Simulation summary

formula, space group, theory, remark, result
rhombohedral RbFe3V2O10, R3, r²SCAN+U, the magnetic order is undecided, maximum local moment m_max 3.85 μ_B; saturation magnetization 0.00 T; ferromagnetic stabilization energy relative to the lowest competing magnetic order -184 meV per magnetic atom
tetragonal germanium dioxide (GeO2), I-42d, DFT-r2SCAN, -, magnetization M 0.00 μB/atom
tetragonal In4Bi3Sb, I-42m, G0W0 from HSE06 with spin-orbit coupling, -, G0W0 class margin 0.00 eV
GdNbSiN4, Pnma, DFT-r2SCAN, -, V/N 12.9 A^3/atom